Calculated properties

We ran r2SCAN+rVV10 on 1-hexyne adsorbed on non-crystalline Al2O3 with 7.2 surface OH groups per square nanometer (in-plane cell area 1.11 nm²) (remark: includes a surface proton's move; one patch of a glass that a learned potential made; the slab has a lower form) and found that its change in surface dipole moment per simulation cell upon adsorption (positive when its positive end faces outward) is 0.01 e Å, its zero-point energy correction to the adsorption energy is 0.04 eV and its harmonic ΔS of adsorption at 250 °C and 1 bar is -171 J/(mol K).
When H2 adsorbed on TiN(111), with a full layer of O in the places of the next N, and H on one O in three, carrying the product of O-H* + MoO2Cl2 → O-MoO2Cl* + HCl (0.93 nm² cell) is calculated with r2SCAN+rVV10 (remark: includes a surface proton's move), the change in surface dipole moment per simulation cell upon adsorption (positive when its positive end faces outward) is 0.14 e Å, the ΔΦ_ads is -0.28 eV, the zero-point energy correction to the adsorption energy is 0.07 eV and the harmonic ΔS of adsorption at 250 °C and 1 bar is -96 J/(mol K).
We ran r2SCAN+rVV10 on MoOCl4 adsorbed on non-crystalline SiO2 with 4.1 surface OH groups per square nanometer (in-plane cell area 1.45 nm²) (remark: one patch of a glass that a learned potential made; the slab has a lower form) and found that its change in surface dipole moment per simulation cell upon adsorption (positive when its positive end faces outward) is -0.22 e Å, its zero-point energy correction to the adsorption energy is 0.02 eV and its harmonic ΔS of adsorption at 250 °C and 1 bar is -181 J/(mol K).
We ran r2SCAN+rVV10 on (ethylcyclopentadienyl)(pyrrolyl)ruthenium adsorbed on amorphous Si3N4 with 4.3 NH2 and 4.3 NH per nm² (1.16 nm² cell) (remark: one patch of a glass that a learned potential made; the slab has a lower form) and found that its change in surface dipole moment per simulation cell upon adsorption (positive when its positive end faces outward) is 0.28 e Å, its zero-point energy correction to the adsorption energy is 0.04 eV and its harmonic ΔS of adsorption at 250 °C and 1 bar is -191 J/(mol K).
When methylsilane adsorbed on Cl/Si(100)-(2×1) at one Cl per dimer atom (in-plane cell area 1.18 nm²) is calculated with r2SCAN+rVV10, the change in surface dipole moment per simulation cell upon adsorption (positive when its positive end faces outward) is -0.06 e Å, the zero-point energy correction to the adsorption energy is 0.02 eV and the harmonic ΔS of adsorption at 250 °C and 1 bar is -117 J/(mol K).
We ran r2SCAN+rVV10 on H2O adsorbed on a full inhibitor layer of butylphosphonic acid (bound by BuPO3H2 → PC4H10O3* + ½ H2; 5.4 per nm²) on bare Cu(111) (1.48 nm² cell) (remark: includes a rearrangement of the surface) and found that its change in surface dipole moment per simulation cell upon adsorption (positive when its positive end faces outward) is 0.06 e Å, its ΔΦ_ads is -0.07 eV, its zero-point energy correction to the adsorption energy is 0.14 eV and its harmonic ΔS of adsorption at 250 °C and 1 bar is -163 J/(mol K).
We ran r2SCAN+rVV10 on bis(cyclopentadienyl)dihydridomolybdenum adsorbed on Cu2O(100) with 5.6 bridging OH per nm² (a model of copper's native oxide) (1.43 nm² cell) and found that its change in surface dipole moment per simulation cell upon adsorption (positive when its positive end faces outward) is 0.45 e Å, its zero-point energy correction to the adsorption energy is 0.02 eV and its harmonic ΔS of adsorption at 250 °C and 1 bar is -176 J/(mol K).
When bis(cyclopentadienyl)ruthenium adsorbed on Mo (110), bare (in-plane cell area 1.12 nm²) is calculated with r2SCAN+rVV10 (remark: crowded by its periodic images; the adsorbed molecule has a nearly broken bond), the change in surface dipole moment per simulation cell upon adsorption (positive when its positive end faces outward) is 0.65 e Å, the ΔΦ_ads is -1.11 eV, the zero-point energy correction to the adsorption energy is -0.24 eV and the harmonic ΔS of adsorption at 250 °C and 1 bar is -177 J/(mol K).
When tricarbonyl(trimethylenemethane)ruthenium adsorbed on wurtzite-type CoO(0001) surface with a bridging OH coverage of 5.7 nm⁻² (model of the native oxide of Co) (in-plane cell area 1.40 nm²) is calculated with r2SCAN+rVV10, the change in surface dipole moment per simulation cell upon adsorption (positive when its positive end faces outward) is 0.02 e Å, the zero-point energy correction to the adsorption energy is 0.01 eV and the harmonic ΔS of adsorption at 250 °C and 1 bar is -175 J/(mol K).
We ran r2SCAN+rVV10 on tricarbonyl(2,3-dimethylbutadiene)ruthenium adsorbed on amorphous HfO2 with 6.7 OH per nm² (1.19 nm² cell) (remark: one patch of a glass that a learned potential made) and found that its change in surface dipole moment per simulation cell upon adsorption (positive when its positive end faces outward) is -0.07 e Å, its zero-point energy correction to the adsorption energy is 0.03 eV and its harmonic ΔS of adsorption at 250 °C and 1 bar is -199 J/(mol K).
When AsH3 adsorbed on clean p(2×2)-reconstructed Ge(100) surface with asymmetric dimers (in-plane cell area 1.28 nm²) is calculated with r2SCAN+rVV10, the change in surface dipole moment per simulation cell upon adsorption (positive when its positive end faces outward) is 0.43 e Å, the zero-point energy correction to the adsorption energy is 0.05 eV and the harmonic ΔS of adsorption at 250 °C and 1 bar is -135 J/(mol K).
When bis(diethylamino)silane adsorbed on W (110), bare (in-plane cell area 1.13 nm²) is calculated with r2SCAN+rVV10 (remark: crowded by its periodic images), the change in surface dipole moment per simulation cell upon adsorption (positive when its positive end faces outward) is 0.85 e Å, the ΔΦ_ads is -1.36 eV, the zero-point energy correction to the adsorption energy is -0.02 eV and the harmonic ΔS of adsorption at 250 °C and 1 bar is -244 J/(mol K).
When MoF6 adsorbed on Ru (0001), bare (in-plane cell area 1.01 nm²) is calculated with r2SCAN+rVV10, the change in surface dipole moment per simulation cell upon adsorption (positive when its positive end faces outward) is -0.58 e Å, the ΔΦ_ads is 0.99 eV, the zero-point energy correction to the adsorption energy is 0.00 eV and the harmonic ΔS of adsorption at 250 °C and 1 bar is -183 J/(mol K).
We ran r2SCAN+rVV10 on (dimethylamino)trimethylsilane adsorbed on hydroxyl-covered wurtzite ZnO(0001) (bridging OH coverage 5.6 nm⁻²) (in-plane cell area 1.08 nm²) (remark: includes a rearrangement of the surface; the polar slab has an unscreened field) and found that its change in surface dipole moment per simulation cell upon adsorption (positive when its positive end faces outward) is 0.25 e Å, its zero-point energy correction to the adsorption energy is 0.06 eV and its harmonic ΔS of adsorption at 250 °C and 1 bar is -209 J/(mol K).
When tetrakis(tert-butoxo)hafnium adsorbed on model native oxide of W: a-WO3, 4.1 OH nm⁻² (in-plane cell area 1.46 nm²) is calculated with r2SCAN+rVV10 (remark: one patch of a glass that a learned potential made), the change in surface dipole moment per simulation cell upon adsorption (positive when its positive end faces outward) is 0.66 e Å, the zero-point energy correction to the adsorption energy is 0.06 eV and the harmonic ΔS of adsorption at 250 °C and 1 bar is -251 J/(mol K).
When H2 adsorbed on amorphous Ta2O5 slab with a surface OH density of 4.7 nm⁻² bearing the O-Ru(CO)3(tmm·H)* species from addition of Ru(tmm)(CO)3 to O-H* (in-plane cell area 1.27 nm²) is calculated with r2SCAN+rVV10 (remark: one patch of a glass that a learned potential made; the slab has a lower form), the change in surface dipole moment per simulation cell upon adsorption (positive when its positive end faces outward) is 0.11 e Å, the zero-point energy correction to the adsorption energy is 0.05 eV and the harmonic ΔS of adsorption at 250 °C and 1 bar is -68 J/(mol K).
We ran r2SCAN+rVV10 on aniline adsorbed on hydroxylated m-ZrO2(-111) with 4.5 × 10¹⁴ bridging OH/cm² (in-plane cell area 1.33 nm²) (remark: includes a rearrangement of the surface) and found that its change in surface dipole moment per simulation cell upon adsorption (positive when its positive end faces outward) is 0.09 e Å, its zero-point energy correction to the adsorption energy is 0.06 eV and its harmonic ΔS of adsorption at 250 °C and 1 bar is -183 J/(mol K).
When H2O adsorbed on a full inhibitor layer of ethanol (bound by EtOH + OH* → C2H5O* + H2O; 4.1 per nm²) on non-crystalline TiO2 with 4.1 surface OH groups per square nanometer (in-plane cell area 1.46 nm²) is calculated with r2SCAN+rVV10 (remark: one patch of a glass that a learned potential made), the change in surface dipole moment per simulation cell upon adsorption (positive when its positive end faces outward) is 0.05 e Å, the zero-point energy correction to the adsorption energy is 0.11 eV and the harmonic ΔS of adsorption at 250 °C and 1 bar is -156 J/(mol K).
When Mo(CO)6 adsorbed on 4H-SiC(0001) surface with one OH group bonded to each topmost Si (in-plane cell area 0.98 nm²) is calculated with r2SCAN+rVV10 (remark: on the hexagonally stacked one of this polytype's two terraces), the change in surface dipole moment per simulation cell upon adsorption (positive when its positive end faces outward) is -0.01 e Å, the zero-point energy correction to the adsorption energy is 0.01 eV and the harmonic ΔS of adsorption at 250 °C and 1 bar is -167 J/(mol K).
When Mo(C6H6)2 adsorbed on AlN(0001), with NH2 on three in four of the top Al atoms and NH3 on the rest (1.00 nm² cell) is calculated with r2SCAN+rVV10 (remark: the polar slab has an unscreened field), the change in surface dipole moment per simulation cell upon adsorption (positive when its positive end faces outward) is 0.00 e Å, the zero-point energy correction to the adsorption energy is 0.01 eV and the harmonic ΔS of adsorption at 250 °C and 1 bar is -157 J/(mol K).
We ran r2SCAN+rVV10 on SiH4 adsorbed on Si0.5Ge0.5(100)-(2×1), with one Cl on each dimer atom (1.22 nm² cell) (remark: one random arrangement of the alloy) and found that its change in surface dipole moment per simulation cell upon adsorption (positive when its positive end faces outward) is -0.01 e Å, its zero-point energy correction to the adsorption energy is 0.02 eV and its harmonic ΔS of adsorption at 250 °C and 1 bar is -88 J/(mol K).
When H2 adsorbed on a full inhibitor layer of (dimethylamino)trimethylsilane (bound by SiMe3(NMe2) → SiC5H14N* + ½ H2; 1.8 per nm²) on Pt (111), bare (in-plane cell area 1.67 nm²) is calculated with r2SCAN+rVV10, the change in surface dipole moment per simulation cell upon adsorption (positive when its positive end faces outward) is -0.01 e Å, the ΔΦ_ads is 0.01 eV, the zero-point energy correction to the adsorption energy is 0.08 eV and the harmonic ΔS of adsorption at 250 °C and 1 bar is -88 J/(mol K).
When (dimethylamino)trimethylsilane adsorbed on hydroxylated rutile SnO2(110), with 4.7 terminal OH and 4.7 bridging OH per nm² (in-plane cell area 1.29 nm²) is calculated with r2SCAN+rVV10 (remark: a lower, reacted state exists; sensitive to the slab's thickness), the change in surface dipole moment per simulation cell upon adsorption (positive when its positive end faces outward) is 0.28 e Å, the zero-point energy correction to the adsorption energy is 0.03 eV and the harmonic ΔS of adsorption at 250 °C and 1 bar is -184 J/(mol K).
We ran r2SCAN+rVV10 on bis(cyclopentadienyl)dihydridomolybdenum adsorbed on Co (0001), bare (in-plane cell area 0.84 nm²) (remark: crowded by its periodic images; the adsorbed molecule has a nearly broken bond) and found that its change in surface dipole moment per simulation cell upon adsorption (positive when its positive end faces outward) is 0.78 e Å, its ΔΦ_ads is -1.68 eV, its zero-point energy correction to the adsorption energy is -0.19 eV and its harmonic ΔS of adsorption at 250 °C and 1 bar is -189 J/(mol K).
We ran r2SCAN+rVV10 on bis(cyclopentadienyl)ruthenium adsorbed on NiAl(110) (clean surface) (in-plane cell area 0.92 nm²) and found that its change in surface dipole moment per simulation cell upon adsorption (positive when its positive end faces outward) is 0.28 e Å, its ΔΦ_ads is -0.56 eV, its zero-point energy correction to the adsorption energy is 0.00 eV and its harmonic ΔS of adsorption at 250 °C and 1 bar is -154 J/(mol K).